Within rev-vdW-DF2, the reaction Ru(PhEt)(chd)* → Ru(PhEt)* + chd* on Ru(10-15) precovered with 5.9 CO per nm² (1.69 nm² cell, PhEt: ethylbenzene, chd: 1,3-cyclohexadiene) (remark: this method missed its lab check on clean surfaces' barriers; the barrier may be far too high, as the path may not begin at the reactant's lowest pose; the barrier may be far too high, as the top wasn't joined to the reactant; no saddle, as the path falls straight to the products) is found to have an E_max(proposed path) − E(gas-phase reactant) of -3.86 eV.